Relaxed structures from a DFT study of these cases:
- H2 adsorbed on amorphous HfO2 with 6.7 OH per nm², carrying the product of O-H* + Ru(cymene)(chd) → O-Ru(cymene)(chd·H)*
- the reaction Ru(cymene)(chd·H)* + H2 → RuH(cymene)* + chd·H2 on amorphous HfO2 with 6.7 OH per nm², carrying the product of O-H* + Ru(cymene)(chd) → O-Ru(cymene)(chd·H)*
- the reaction Ru(cymene)(chd·H)* + H2 → Ru(chd·H)(H2)* + cymene (with the co-reactant's H-H bond parted) on amorphous HfO2 with 6.7 OH per nm², carrying the product of O-H* + Ru(cymene)(chd) → O-Ru(cymene)(chd·H)*
- the reaction Ru(cymene)(chd·H)* + H2 → RuH(cymene)(chd·H)* + H* (with that H on an atom that held the fragment) on amorphous HfO2 with 6.7 OH per nm², carrying the product of O-H* + Ru(cymene)(chd) → O-Ru(cymene)(chd·H)*

They can include metastable forms and reference structures, such as a clean host or a free molecule. Learned potentials proposed many of the starting structures, and made any amorphous part.

A slab (C16H36Hf28O63Ru), relaxed in r2SCAN+rVV10 with the first 49 atoms held:
144
Lattice="11.0452 0 0 -0.3012 10.8186 0 0 0 32.5" pbc="T T F"
H 3.936 6.808 6
O 4.146 7.474 6.655
H 0.503 1.544 7.021
H 2.618 3.776 7.006
O 1.034 0.885 7.479
O 1.971 3.436 7.627
H 6.892 8.544 7.691
O 1.544 9.102 7.87
O 9.528 8.735 8.066
Hf 3.057 7.979 8.209
H 4.377 10.627 8.22
O 2.018 6.307 8.3
O 4.565 9.685 8.312
O 6.901 8.256 8.61
Hf -0.088 9.996 8.558
O 10.165 4.413 8.75
Hf 2.333 1.742 8.914
O 4.261 1.958 8.916
Hf 1.026 4.792 8.981
H 6.879 6.044 8.958
O 9.872 0.572 9.287
O 6.962 5.309 9.578
O 7.57 2.533 9.751
Hf 8.725 8.243 9.782
O 1.72 0.124 9.932
Hf 5.617 9.168 10.042
O 1.548 3.061 10.13
Hf 8.717 4.309 10.109
O 3.958 7.954 10.117
Hf 5.618 2.347 10.356
O 9.403 6.454 10.39
O 10.53 9.066 10.431
O 5.564 0.263 10.567
Hf 8.797 1.012 10.78
O 7.66 9.826 10.836
O 0.983 5.385 10.872
O 5.046 4.194 10.951
O 6.887 7.56 10.973
O 9.74 2.813 11.216
Hf 6.206 5.764 11.69
O 1.466 8.172 11.661
Hf 0.732 10.249 11.7
Hf -0.152 6.857 11.828
Hf 0.517 3.438 11.92
O 7.726 4.499 11.956
O 4.279 2.08 12.061
O 6.846 1.814 12.203
Hf 3.387 7.977 12.179
O 5.192 9.052 12.168
O 9.952 0.165 12.267
O 0.978 1.476 12.343
O 4.173 6.113 12.332
O 2.795 10.175 12.548
O 10.296 5.038 12.595
Hf 5.163 0.307 12.652
Hf 7.391 8.696 12.74
Hf 4.027 4.001 12.773
O 9.414 8.088 12.798
O 2.086 3.869 13.154
O 6.742 6.886 13.464
O 6.708 10.457 13.479
Hf 7.48 3.126 13.604
O 5.776 4.25 13.613
O 0.452 9.904 13.727
O 0.402 6.861 13.919
Hf 10.785 1.062 13.994
O -0.073 3.157 14.228
O 3.03 8.105 14.242
O 8.859 1.733 14.282
O 4.43 0.16 14.533
Hf 10.231 5.154 14.58
Hf 2.27 10.088 14.733
O 8.28 4.709 14.8
Hf 10.176 8.592 14.759
O 7.943 8.759 14.84
H 5.783 4.916 14.897
O 6.537 1.845 15.047
O 3.207 5.164 15.012
Hf 7.908 0.121 15.144
O 1.557 1.223 15.081
Hf 1.866 3.322 15.152
O 3.887 2.828 15.274
Hf 7.431 6.71 15.372
Hf 1.954 6.787 15.372
O 9.631 10.512 15.398
O 9.472 6.837 15.63
O 0.753 5.042 15.829
O 5.863 5.366 15.818
O 1.001 8.607 15.861
Hf 4.948 1.362 16.137
O 6.199 10.615 16.66
O 3.08 10.68 16.699
Hf 4.237 4.607 16.8
H 7.605 2.097 16.936
H 9.36 3.718 16.901
H 6.108 9.667 16.885
O 6.66 7.651 16.981
O 2.978 6.439 17.154
O 2.351 3.577 17.263
H 2.365 10.714 17.34
H 9.101 1.266 17.435
O 5.235 2.855 17.546
H 1.684 4.216 17.549
H 6.078 7.117 17.543
H 7.181 4.501 17.644
C 8.348 2.011 17.731
C 8.991 3.385 17.872
H 3.214 6.898 17.962
C 7.949 4.36 18.408
O 4.847 5.513 18.529
H 9.843 3.332 18.56
H 8.39 5.344 18.6
H 3.975 9.855 18.667
H 3.022 1.196 18.779
C 7.731 1.568 19.043
H 5.468 4.974 19.034
H 7.842 0.517 19.291
H 6.282 9.51 19.538
C 3.637 1.446 19.634
Ru 5.723 2.355 19.572
H 2.916 3.485 19.58
H 5.306 8.049 19.644
C 7.366 3.823 19.709
C 4.143 9.857 19.749
C 5.415 9.066 20.029
C 7.736 2.504 20.113
C 3.561 2.793 20.104
H 2.859 8.143 20.093
C 4.499 0.485 20.184
H 2 9.688 20.158
C 2.934 9.185 20.414
H 7.216 4.554 20.503
H 3.946 5.315 20.918
H 7.904 2.224 21.148
H 5.615 8.988 21.101
C 5.401 0.977 21.176
C 4.349 3.235 21.173
H 3.037 9.194 21.503
H 6.169 0.325 21.575
C 5.301 2.309 21.682
C 4.24 4.626 21.71
H 5.188 4.962 22.131
H 5.997 2.637 22.447
H 3.491 4.664 22.506

A slab (C16H38Hf28O63Ru), relaxed in r2SCAN+rVV10 with the first 49 atoms held:
146
Lattice="11.0452 0 0 -0.3012 10.8186 0 0 0 32.5" pbc="T T F"
H 3.936 6.808 6
O 4.146 7.474 6.655
H 0.503 1.544 7.021
H 2.618 3.776 7.006
O 1.034 0.885 7.479
O 1.971 3.436 7.627
H 6.892 8.544 7.691
O 1.544 9.102 7.87
O 9.528 8.735 8.066
Hf 3.057 7.979 8.209
H 4.377 10.627 8.22
O 2.018 6.307 8.3
O 4.565 9.685 8.312
O 6.901 8.256 8.61
Hf -0.088 9.996 8.558
O 10.165 4.413 8.75
Hf 2.333 1.742 8.914
O 4.261 1.958 8.916
Hf 1.026 4.792 8.981
H 6.879 6.044 8.958
O 9.872 0.572 9.287
O 6.962 5.309 9.578
O 7.57 2.533 9.751
Hf 8.725 8.243 9.782
O 1.72 0.124 9.932
Hf 5.617 9.168 10.042
O 1.548 3.061 10.13
Hf 8.717 4.309 10.109
O 3.958 7.954 10.117
Hf 5.618 2.347 10.356
O 9.403 6.454 10.39
O 10.53 9.066 10.431
O 5.564 0.263 10.567
Hf 8.797 1.012 10.78
O 7.66 9.826 10.836
O 0.983 5.385 10.872
O 5.046 4.194 10.951
O 6.887 7.56 10.973
O 9.74 2.813 11.216
Hf 6.206 5.764 11.69
O 1.466 8.172 11.661
Hf 0.732 10.249 11.7
Hf -0.152 6.857 11.828
Hf 0.517 3.438 11.92
O 7.726 4.499 11.956
O 4.279 2.08 12.061
O 6.846 1.814 12.203
Hf 3.387 7.977 12.179
O 5.192 9.052 12.168
O 9.955 0.163 12.263
O 0.98 1.476 12.342
O 4.172 6.113 12.331
O 10.294 5.038 12.593
O 2.794 10.179 12.554
Hf 5.162 0.305 12.655
Hf 7.393 8.695 12.74
Hf 4.026 4.003 12.768
O 9.414 8.088 12.8
O 2.087 3.866 13.15
O 6.739 6.885 13.464
O 6.716 10.459 13.472
Hf 7.477 3.124 13.605
O 5.771 4.247 13.616
O 0.455 9.903 13.728
O 0.4 6.859 13.918
Hf 10.784 1.063 13.989
O -0.073 3.16 14.223
O 3.032 8.102 14.244
O 8.861 1.736 14.278
O 4.452 0.113 14.546
Hf 10.228 5.155 14.577
Hf 2.27 10.085 14.739
O 8.273 4.713 14.794
Hf 10.177 8.591 14.763
O 7.939 8.757 14.843
H 5.772 4.915 14.904
O 6.543 1.843 15.047
O 3.204 5.148 15.012
Hf 7.91 0.124 15.139
O 1.55 1.225 15.083
Hf 1.862 3.328 15.148
O 3.886 2.817 15.291
Hf 7.426 6.704 15.369
Hf 1.957 6.779 15.371
O 9.631 10.514 15.388
O 9.465 6.834 15.627
O 0.75 5.041 15.827
O 5.854 5.361 15.827
O 1.003 8.6 15.857
Hf 4.951 1.354 16.142
O 6.208 10.609 16.665
O 3.01 10.793 16.72
Hf 4.236 4.578 16.811
H 9.335 3.82 16.879
H 6.125 9.653 16.863
H 7.657 2.104 16.968
O 6.657 7.655 16.982
O 2.987 6.423 17.146
H 2.525 0.325 17.152
O 2.337 3.569 17.267
H 9.202 1.363 17.448
H 6.073 7.129 17.548
O 5.237 2.809 17.575
H 1.679 4.212 17.562
H 7.128 4.508 17.615
C 8.421 2.075 17.749
C 8.99 3.484 17.858
H 8.732 8.763 17.927
H 3.176 6.887 17.964
H 9.376 9.121 18.052
C 7.901 4.414 18.381
H 4.158 9.208 18.408
H 9.848 3.488 18.541
O 4.827 5.442 18.551
H 8.294 5.421 18.559
H 3.448 0.381 18.943
C 7.854 1.634 19.083
H 5.405 4.863 19.064
H 6.619 9.564 19.122
H 2.829 2.74 19.314
H 8.043 0.604 19.361
C 3.993 8.867 19.433
H 4.237 7.802 19.479
Ru 5.809 2.28 19.59
C 3.939 0.928 19.734
C 7.34 3.874 19.69
H 2.932 8.994 19.661
C 3.56 2.289 19.977
C 7.798 2.598 20.129
C 6.353 9.271 20.138
H 6.5 8.192 20.217
C 4.889 9.612 20.418
C 4.918 0.281 20.495
H 7.135 4.615 20.462
H 3.165 4.89 20.485
H 7.04 9.757 20.833
C 4.146 3.057 20.986
H 7.986 2.361 21.171
C 3.669 4.429 21.333
C 5.645 1.109 21.396
H 4.653 9.246 21.429
C 5.274 2.468 21.634
H 4.5 5.076 21.62
H 6.485 0.693 21.941
H 2.975 4.379 22.177
H 5.842 3.053 22.351

A slab (C16H36Hf28O63Ru), relaxed in r2SCAN+rVV10 with the first 49 atoms held:
144
Lattice="11.0452 0 0 -0.3012 10.8186 0 0 0 32.5" pbc="T T F"
H 3.936 6.808 6
O 4.146 7.474 6.655
H 0.503 1.544 7.021
H 2.618 3.776 7.006
O 1.034 0.885 7.479
O 1.971 3.436 7.627
H 6.892 8.544 7.691
O 1.544 9.102 7.87
O 9.528 8.735 8.066
Hf 3.057 7.979 8.209
H 4.377 10.627 8.22
O 2.018 6.307 8.3
O 4.565 9.685 8.312
O 6.901 8.256 8.61
Hf -0.088 9.996 8.558
O 10.165 4.413 8.75
Hf 2.333 1.742 8.914
O 4.261 1.958 8.916
Hf 1.026 4.792 8.981
H 6.879 6.044 8.958
O 9.872 0.572 9.287
O 6.962 5.309 9.578
O 7.57 2.533 9.751
Hf 8.725 8.243 9.782
O 1.72 0.124 9.932
Hf 5.617 9.168 10.042
O 1.548 3.061 10.13
Hf 8.717 4.309 10.109
O 3.958 7.954 10.117
Hf 5.618 2.347 10.356
O 9.403 6.454 10.39
O 10.53 9.066 10.431
O 5.564 0.263 10.567
Hf 8.797 1.012 10.78
O 7.66 9.826 10.836
O 0.983 5.385 10.872
O 5.046 4.194 10.951
O 6.887 7.56 10.973
O 9.74 2.813 11.216
Hf 6.206 5.764 11.69
O 1.466 8.172 11.661
Hf 0.732 10.249 11.7
Hf -0.152 6.857 11.828
Hf 0.517 3.438 11.92
O 7.726 4.499 11.956
O 4.279 2.08 12.061
O 6.846 1.814 12.203
Hf 3.387 7.977 12.179
O 5.192 9.052 12.168
O 9.951 0.165 12.267
O 0.977 1.476 12.342
O 4.173 6.112 12.332
O 2.794 10.176 12.549
O 10.296 5.038 12.596
Hf 5.164 0.307 12.652
Hf 7.391 8.696 12.74
Hf 4.026 4.001 12.771
O 9.414 8.088 12.798
O 2.086 3.868 13.154
O 6.741 6.886 13.464
O 6.708 10.457 13.479
Hf 7.48 3.125 13.605
O 5.775 4.248 13.613
O 0.451 9.903 13.727
O 0.402 6.861 13.919
Hf 10.784 1.062 13.994
O -0.073 3.157 14.229
O 3.03 8.105 14.241
O 8.858 1.732 14.283
O 4.431 0.159 14.534
Hf 10.231 5.154 14.581
Hf 2.27 10.09 14.733
O 8.279 4.709 14.799
Hf 10.176 8.592 14.759
O 7.943 8.759 14.84
H 5.782 4.915 14.897
O 6.536 1.844 15.047
O 3.206 5.162 15.013
Hf 7.908 0.121 15.145
O 1.558 1.222 15.08
Hf 1.866 3.323 15.153
O 3.887 2.828 15.28
Hf 7.431 6.709 15.372
Hf 1.953 6.788 15.372
O 9.631 10.512 15.398
O 9.471 6.837 15.63
O 0.752 5.042 15.83
O 5.862 5.365 15.818
O 1.001 8.607 15.861
Hf 4.948 1.361 16.14
O 6.198 10.612 16.659
O 3.077 10.687 16.702
Hf 4.237 4.605 16.801
H 7.604 2.09 16.939
H 9.359 3.709 16.899
H 6.106 9.664 16.882
O 6.659 7.651 16.979
O 2.979 6.439 17.154
O 2.35 3.578 17.265
H 2.354 10.742 17.331
H 9.099 1.259 17.438
H 1.683 4.217 17.55
H 6.077 7.118 17.542
O 5.236 2.852 17.55
H 7.181 4.496 17.644
C 8.347 2.005 17.734
C 8.991 3.378 17.872
H 3.215 6.898 17.962
C 7.95 4.355 18.408
O 4.848 5.511 18.529
H 9.844 3.326 18.558
H 8.392 5.339 18.598
H 3.904 9.854 18.696
H 3.011 1.206 18.793
C 7.73 1.564 19.047
H 5.472 4.972 19.031
H 7.84 0.513 19.296
H 6.246 9.519 19.471
C 3.63 1.456 19.645
Ru 5.722 2.355 19.576
H 2.923 3.5 19.586
H 5.28 8.056 19.624
C 7.367 3.82 19.709
C 4.117 9.862 19.77
C 5.402 9.074 19.999
C 7.736 2.501 20.115
C 3.565 2.805 20.11
C 4.487 0.491 20.194
H 2.844 8.152 20.169
H 1.997 9.7 20.284
H 7.218 4.552 20.503
C 2.94 9.191 20.491
H 3.987 5.329 20.913
H 7.904 2.222 21.15
H 5.647 9.001 21.063
C 5.397 0.981 21.182
C 4.357 3.244 21.178
H 6.162 0.325 21.58
H 3.098 9.195 21.573
C 5.304 2.313 21.687
C 4.256 4.637 21.711
H 5.2 4.96 22.151
H 6.002 2.639 22.451
H 3.491 4.686 22.492

A slab (C6H24Hf28O63Ru), relaxed in r2SCAN+rVV10 with the first 49 atoms held:
122
Lattice="11.0452 0 0 -0.3012 10.8186 0 0 0 32.5" pbc="T T F"
H 3.936 6.808 6
O 4.146 7.474 6.655
H 0.503 1.544 7.021
H 2.618 3.776 7.006
O 1.034 0.885 7.479
O 1.971 3.436 7.627
H 6.892 8.544 7.691
O 1.544 9.102 7.87
O 9.528 8.735 8.066
Hf 3.057 7.979 8.209
H 4.377 10.627 8.22
O 2.018 6.307 8.3
O 4.565 9.685 8.312
O 6.901 8.256 8.61
Hf -0.088 9.996 8.558
O 10.165 4.413 8.75
Hf 2.333 1.742 8.914
O 4.261 1.958 8.916
Hf 1.026 4.792 8.981
H 6.879 6.044 8.958
O 9.872 0.572 9.287
O 6.962 5.309 9.578
O 7.57 2.533 9.751
Hf 8.725 8.243 9.782
O 1.72 0.124 9.932
Hf 5.617 9.168 10.042
O 1.548 3.061 10.13
Hf 8.717 4.309 10.109
O 3.958 7.954 10.117
Hf 5.618 2.347 10.356
O 9.403 6.454 10.39
O 10.53 9.066 10.431
O 5.564 0.263 10.567
Hf 8.797 1.012 10.78
O 7.66 9.826 10.836
O 0.983 5.385 10.872
O 5.046 4.194 10.951
O 6.887 7.56 10.973
O 9.74 2.813 11.216
Hf 6.206 5.764 11.69
O 1.466 8.172 11.661
Hf 0.732 10.249 11.7
Hf -0.152 6.857 11.828
Hf 0.517 3.438 11.92
O 7.726 4.499 11.956
O 4.279 2.08 12.061
O 6.846 1.814 12.203
Hf 3.387 7.977 12.179
O 5.192 9.052 12.168
O 9.964 0.167 12.26
O 0.99 1.484 12.346
O 4.177 6.116 12.338
O 2.792 10.182 12.547
Hf 5.15 0.298 12.635
O 10.29 5.041 12.591
Hf 7.383 8.694 12.745
Hf 4.036 3.985 12.8
O 9.408 8.095 12.797
O 2.08 3.931 13.148
O 6.742 6.888 13.47
O 6.696 10.461 13.482
Hf 7.492 3.132 13.597
O 5.801 4.271 13.604
O 0.452 9.91 13.731
O 0.395 6.876 13.916
Hf 10.787 1.062 13.988
O -0.071 3.158 14.215
O 3.019 8.12 14.244
O 8.863 1.727 14.268
O 4.445 0.126 14.529
Hf 10.238 5.162 14.572
O 8.3 4.694 14.823
Hf 10.164 8.601 14.754
O 7.938 8.763 14.845
Hf 2.256 10.091 14.76
H 5.817 4.88 14.913
O 3.226 5.224 15.031
Hf 7.901 0.131 15.139
O 1.554 1.23 15.082
O 6.571 1.883 15.086
O 3.886 2.843 15.089
Hf 1.867 3.325 15.125
Hf 7.439 6.702 15.383
Hf 1.937 6.808 15.373
O 9.624 10.52 15.398
O 9.479 6.841 15.628
O 0.762 5.047 15.811
O 5.9 5.32 15.839
O 0.995 8.628 15.862
Hf 4.896 1.395 16.055
O 3.104 10.739 16.706
O 6.223 10.74 16.704
Hf 4.208 4.706 16.806
H 10.058 3.529 16.866
H 8.211 2.017 17.046
O 6.726 7.588 17.023
H 6.094 9.828 17.018
O 2.398 3.555 17.205
O 2.931 6.474 17.18
H 2.792 0.016 17.439
O 5.094 2.882 17.49
H 9.631 1.139 17.606
H 1.721 4.133 17.577
H 7.908 4.483 17.554
H 6.137 7.08 17.604
C 8.964 1.971 17.864
C 9.683 3.311 17.866
H 3.142 6.941 17.992
C 8.709 4.389 18.328
H 9.161 5.385 18.361
H 10.543 3.275 18.541
O 4.918 5.624 18.477
Ru 6.55 2.864 18.823
H 5.432 5.148 19.138
C 8.264 1.709 19.175
H 8.128 0.674 19.471
H 5.878 1.735 19.633
C 8.096 4.03 19.66
H 5.766 3.351 20.062
C 8.213 2.717 20.173
H 7.852 4.837 20.343
H 8.021 2.489 21.212

A slab (C6H24Hf28O63Ru), relaxed in r2SCAN+rVV10 with the first 49 atoms held:
122
Lattice="11.0452 0 0 -0.3012 10.8186 0 0 0 32.5" pbc="T T F"
H 3.936 6.808 6
O 4.146 7.474 6.655
H 0.503 1.544 7.021
H 2.618 3.776 7.006
O 1.034 0.885 7.479
O 1.971 3.436 7.627
H 6.892 8.544 7.691
O 1.544 9.102 7.87
O 9.528 8.735 8.066
Hf 3.057 7.979 8.209
H 4.377 10.627 8.22
O 2.018 6.307 8.3
O 4.565 9.685 8.312
O 6.901 8.256 8.61
Hf -0.088 9.996 8.558
O 10.165 4.413 8.75
Hf 2.333 1.742 8.914
O 4.261 1.958 8.916
Hf 1.026 4.792 8.981
H 6.879 6.044 8.958
O 9.872 0.572 9.287
O 6.962 5.309 9.578
O 7.57 2.533 9.751
Hf 8.725 8.243 9.782
O 1.72 0.124 9.932
Hf 5.617 9.168 10.042
O 1.548 3.061 10.13
Hf 8.717 4.309 10.109
O 3.958 7.954 10.117
Hf 5.618 2.347 10.356
O 9.403 6.454 10.39
O 10.53 9.066 10.431
O 5.564 0.263 10.567
Hf 8.797 1.012 10.78
O 7.66 9.826 10.836
O 0.983 5.385 10.872
O 5.046 4.194 10.951
O 6.887 7.56 10.973
O 9.74 2.813 11.216
Hf 6.206 5.764 11.69
O 1.466 8.172 11.661
Hf 0.732 10.249 11.7
Hf -0.152 6.857 11.828
Hf 0.517 3.438 11.92
O 7.726 4.499 11.956
O 4.279 2.08 12.061
O 6.846 1.814 12.203
Hf 3.387 7.977 12.179
O 5.192 9.052 12.168
O 9.957 0.162 12.263
O 0.982 1.478 12.343
O 4.176 6.115 12.337
O 2.792 10.178 12.547
Hf 5.156 0.303 12.646
O 10.293 5.041 12.594
Hf 7.388 8.698 12.742
Hf 4.034 3.99 12.793
O 9.413 8.091 12.8
O 2.083 3.896 13.145
O 6.747 6.889 13.467
O 6.701 10.457 13.487
Hf 7.486 3.128 13.6
O 5.794 4.276 13.613
O 0.455 9.904 13.733
O 0.404 6.869 13.916
Hf 10.782 1.057 13.986
O -0.076 3.154 14.214
O 3.026 8.115 14.245
O 8.863 1.73 14.268
O 4.428 0.151 14.528
Hf 10.235 5.156 14.577
O 8.291 4.703 14.816
Hf 10.17 8.601 14.757
O 7.945 8.762 14.844
Hf 2.265 10.099 14.758
H 5.82 4.913 14.901
O 6.552 1.862 15.049
O 3.211 5.203 14.996
Hf 7.907 0.135 15.145
O 1.555 1.224 15.076
Hf 1.851 3.309 15.127
O 3.886 2.86 15.16
Hf 7.447 6.707 15.373
Hf 1.94 6.803 15.363
O 9.629 10.518 15.395
O 9.484 6.839 15.625
O 0.761 5.044 15.814
O 5.887 5.356 15.834
O 1.004 8.61 15.871
Hf 4.934 1.379 16.107
Hf 4.206 4.604 16.721
O 3.107 10.732 16.714
O 6.211 10.697 16.683
H 7.907 2.241 16.934
H 9.883 3.546 16.929
O 6.727 7.63 17.008
H 6.1 9.774 16.972
O 2.368 3.552 17.21
O 3.003 6.435 17.173
H 2.785 0.023 17.438
O 5.135 2.876 17.459
H 1.692 4.135 17.575
H 6.195 7.086 17.602
H 9.144 1.192 17.657
H 7.839 4.699 17.736
C 8.549 2.102 17.815
C 9.465 3.316 17.911
H 3.101 7.018 17.927
C 8.669 4.5 18.458
O 5.059 5.231 18.546
H 9.243 5.43 18.476
H 10.302 3.108 18.585
C 7.701 1.935 19.067
Ru 6.259 3.509 19.107
H 7.361 0.925 19.272
H 4.671 5.685 19.293
C 8.108 4.177 19.825
H 5.413 2.526 19.945
C 7.917 2.804 20.171
H 5.964 4.054 20.531
H 8.218 4.915 20.611
H 7.763 2.498 21.198

A slab (C16H38Hf28O63Ru), relaxed in r2SCAN+rVV10 with the first 49 atoms held:
146
Lattice="11.0452 0 0 -0.3012 10.8186 0 0 0 32.5" pbc="T T F"
H 3.936 6.808 6
O 4.146 7.474 6.655
H 0.503 1.544 7.021
H 2.618 3.776 7.006
O 1.034 0.885 7.479
O 1.971 3.436 7.627
H 6.892 8.544 7.691
O 1.544 9.102 7.87
O 9.528 8.735 8.066
Hf 3.057 7.979 8.209
H 4.377 10.627 8.22
O 2.018 6.307 8.3
O 4.565 9.685 8.312
O 6.901 8.256 8.61
Hf -0.088 9.996 8.558
O 10.165 4.413 8.75
Hf 2.333 1.742 8.914
O 4.261 1.958 8.916
Hf 1.026 4.792 8.981
H 6.879 6.044 8.958
O 9.872 0.572 9.287
O 6.962 5.309 9.578
O 7.57 2.533 9.751
Hf 8.725 8.243 9.782
O 1.72 0.124 9.932
Hf 5.617 9.168 10.042
O 1.548 3.061 10.13
Hf 8.717 4.309 10.109
O 3.958 7.954 10.117
Hf 5.618 2.347 10.356
O 9.403 6.454 10.39
O 10.53 9.066 10.431
O 5.564 0.263 10.567
Hf 8.797 1.012 10.78
O 7.66 9.826 10.836
O 0.983 5.385 10.872
O 5.046 4.194 10.951
O 6.887 7.56 10.973
O 9.74 2.813 11.216
Hf 6.206 5.764 11.69
O 1.466 8.172 11.661
Hf 0.732 10.249 11.7
Hf -0.152 6.857 11.828
Hf 0.517 3.438 11.92
O 7.726 4.499 11.956
O 4.279 2.08 12.061
O 6.846 1.814 12.203
Hf 3.387 7.977 12.179
O 5.192 9.052 12.168
O 9.95 0.165 12.268
O 0.976 1.475 12.343
O 4.173 6.112 12.332
O 2.795 10.175 12.548
O 10.296 5.037 12.595
Hf 5.163 0.307 12.651
Hf 7.391 8.695 12.74
Hf 4.025 4.003 12.771
O 9.413 8.086 12.798
O 2.086 3.862 13.155
O 6.741 6.885 13.465
O 6.706 10.456 13.482
Hf 7.478 3.124 13.607
O 5.772 4.244 13.618
O 0.451 9.902 13.727
O 0.402 6.861 13.918
Hf 10.785 1.062 13.994
O -0.073 3.157 14.233
O 3.032 8.106 14.239
O 8.858 1.732 14.282
O 4.424 0.172 14.53
Hf 10.231 5.153 14.58
Hf 2.27 10.091 14.731
O 8.279 4.709 14.8
Hf 10.178 8.59 14.76
O 7.944 8.757 14.841
H 5.784 4.912 14.906
O 3.206 5.156 15.008
Hf 7.91 0.12 15.145
O 1.56 1.221 15.079
O 6.538 1.843 15.054
Hf 1.866 3.322 15.157
O 3.885 2.825 15.299
Hf 7.43 6.709 15.373
Hf 1.959 6.786 15.367
O 9.632 10.511 15.399
O 9.471 6.835 15.634
O 0.752 5.046 15.831
O 5.865 5.363 15.826
O 1.001 8.602 15.862
Hf 4.953 1.353 16.145
O 6.205 10.608 16.661
O 3.094 10.651 16.693
Hf 4.236 4.597 16.804
H 7.602 2.105 16.943
H 9.348 3.74 16.936
H 6.118 9.658 16.884
O 6.656 7.656 16.979
O 2.998 6.445 17.139
O 2.345 3.581 17.269
H 9.1 1.278 17.44
H 2.412 10.609 17.368
H 6.071 7.125 17.54
O 5.236 2.844 17.555
H 1.68 4.216 17.568
C 8.341 2.016 17.741
H 7.163 4.506 17.683
C 8.977 3.391 17.901
H 3.204 6.887 17.965
H 0.074 5.891 18.258
C 7.93 4.355 18.447
O 4.823 5.486 18.548
H 9.827 3.333 18.59
H 4.095 9.825 18.622
H 8.368 5.337 18.655
H 3.026 1.152 18.752
C 7.721 1.554 19.045
H 0.143 5.881 19
H 5.435 4.941 19.058
H 7.833 0.499 19.278
C 3.632 1.4 19.615
Ru 5.709 2.327 19.576
H 2.893 3.432 19.568
C 7.345 3.798 19.739
H 5.324 8.004 19.691
H 6.315 9.459 19.693
C 4.167 9.817 19.714
H 2.859 8.102 19.939
H 1.993 9.643 19.915
C 7.72 2.476 20.127
C 3.539 2.743 20.095
C 5.405 9.014 20.097
C 4.496 0.441 20.167
C 2.9 9.145 20.261
H 7.187 4.518 20.542
H 3.906 5.265 20.924
C 5.385 0.935 21.171
H 7.882 2.183 21.159
C 4.313 3.185 21.174
H 5.505 8.924 21.183
H 2.897 9.157 21.355
H 6.154 0.287 21.573
C 5.271 2.264 21.683
C 4.185 4.571 21.718
H 5.123 4.908 22.163
H 5.957 2.592 22.456
H 3.418 4.6 22.497
